Ca3RhC4 (C2/m), (001) face by PET-MAD, on structures that it relaxed and DFT didn't (remark: on (001), with the saddle 1.06 eV below the gas) → H2O dissociation barrier starting from the gas-phase molecule, with energies and relaxed structures from a machine-learned interatomic potential 0.00 eV